{"compound": "CuGa2AsSe2", "space_group": "Cmc21", "system": "(010) surface, 10.3 Å film", "method": "DFT-HSE06", "⟨d_NN⟩ [Å]": 2.385, "vertical distance between the film's topmost and bottommost nuclei [Å]": 8.657, "minimum distance between any two atoms [Å]": 2.337}
{"compound": "MgLa2Cu2", "space_group": "P4/mbm", "method": "optPBE-vdW", "remark": "doubtful: it includes the strain energy of another functional's geometry", "E_f [eV per atom]": -0.23}
{"compound": "Sr2CuO2Cl2", "space_group": "I4/mmm", "system": "neutral Sr vacancy, 35-atom cell", "method": "PBEsol+DMFT", "long-time d-shell moment in the paramagnet (maximum over sites) [μB]": 0.383, "max. instantaneous d moment [μB]": 0.890}
{"compound": "gamma-H4NBr", "space_group": "P4/nmm", "method": "rev-vdW-DF2", "calculated lowest direct band-gap energy E_dir [eV]": 4.250}
{"compound": "CrV2Ti3C6", "space_group": "#12", "system": "point defect Hf_Ti (site 1 of 2), 1 of 6 replaced", "method": "DFT-PBEsol", "remark": "doubtful", "density of states within about 0.4 eV of the Fermi energy [states/eV per atom]": 0.413, "electron spin polarization in an energy window around E_F [%]": 0.17, "net μ_spin per cell [μB]": 0.114, "largest atomic spin magnetic moment [μB]": 0.768}
{"compound": "AuPtNi3Sc", "space_group": "#160", "method": "DFT-HSE06", "volume per atom [Å³ per atom]": 13.9}
{"compound": "Nb6Mo5Rh", "space_group": "Immm", "system": "(001) surface, 6.8 Å film", "method": "DFT-PBEsol", "density of states within about 0.2 eV of the Fermi energy [states/eV per atom]": 1.219}
{"compound": "MoWS3Te", "space_group": "#8", "method": "PET-MAD-S 1.6+D3(BJ) (machine-learned potential)", "E_f [eV per atom]": -0.82}
{"compound": "Zn5Hg3SSe7", "space_group": "#6", "method": "SCAN+rVV10", "calculated widest band gap in the vicinity of the Fermi level [eV]": 0.491, "calculated gap between the highest occupied and lowest unoccupied levels [eV]": 0.491}
{"compound": "AuLaGe (11-20)", "space_group": "#187", "system": "film thickness 8.8 Å", "method": "DFT-PBEsol", "vacuum work function [eV]": 3.72}
{"compound": "PtVSnS6", "space_group": "#8", "method": "PET-OMat-S (machine-learned potential)", "remark": "doubtful: it includes the strain energy of another functional's geometry", "E_f [eV per atom]": -0.45}
{"compound": "ZrSrGeO5", "space_group": "#15", "system": "point defect Bi_Zr, 1 of 4 replaced", "method": "r2SCAN+rVV10", "net μ_spin per cell [μB]": 1, "largest atomic spin magnetic moment [μB]": 0.204}
{"compound": "Al6RhIr3", "space_group": "#156", "system": "neutral point defect V_Al (site 1 of 6), 30-atom supercell, referenced to the pure elements", "method": "SevenNet-0 (machine-learned potential)", "formation energy [eV]": 2.61}
{"compound": "Bi2Sb2Ga2Te9", "space_group": "C2/m", "system": "sheet, 2 layers", "method": "r2SCAN+SOC", "E_vac − E_VBM [eV]": 4.91}
{"compound": "AgCu3Al12", "space_group": "Fmmm", "system": "Au substituting for Cu (next to 4 Ag and 8 Al), 1 in 6", "method": "DFT-PBEsol", "remark": "doubtful: it relaxed to a cell whose proportions differ from the given one's by over 8%", "density of states within about 0.4 eV of the Fermi energy [states/eV per atom]": 0.294}
{"compound": "RhIr4Y2B4", "space_group": "#69", "method": "PBEsol+DMFT", "long-time d-shell moment in the paramagnet (maximum over sites) [μB]": 0.047, "max. instantaneous d moment [μB]": 1.228}
{"compound": "GaPdMg (100)", "space_group": "#62", "system": "film thickness 8.7 Å", "method": "HSEsol", "vacuum work function [eV]": 3.64}
{"compound": "In2Ba3Ge2 (100)", "space_group": "#71", "system": "film thickness 8.9 Å", "method": "PET-OMat-S (machine-learned potential)", "surface energy [J/m2]": 0.50}
{"compound": "In3Al2AgSe8", "space_group": "#81", "method": "DFT-PBEsol", "calculated band-gap energy [eV]": 0.44}
{"compound": "GdFeO3-type VYO3", "system": "point defect Cl_O (5-fold site), 1 of 24 replaced", "method": "r2SCAN+rVV10", "remark": "doubtful: it includes the strain energy of another functional's geometry", "substitution energy [eV]": 4.04}
{"compound": "HfWSi", "space_group": "Pnma", "system": "K substituting for Hf, 1 in 8", "method": "DFT-r2SCAN", "density of states within about 0.4 eV of the Fermi energy [states/eV per atom]": 0.299}
{"compound": "YAu2Al3", "space_group": "P6/mmm", "system": "Ge substituting for Al, 1 in 18", "method": "DFT-r2SCAN", "a [Å]": 5.488, "lattice constant c [Å]": 4.274, "⟨d⟩ from the doped site to its 8 NNs [Å]": 2.750, "change in cell volume per atom [%]": 0.229}
{"compound": "Pt2Sc2Ba", "space_group": "#139", "system": "neutral point defect Sc_Ba, cell size N_atoms = 25", "method": "SG4", "density of states within about 0.4 eV of the Fermi energy [states/eV per atom]": 0.910}
{"compound": "MnBa3Sb2O6 (10-10)", "space_group": "#164", "system": "film thickness 5.0 Å", "method": "DFT-PBEsol", "density of states within about 0.2 eV of the Fermi energy [states/eV per atom]": 0.477, "electron spin polarization in an energy window around E_F [%]": 56.61, "largest atomic spin magnetic moment [μB]": 2.985}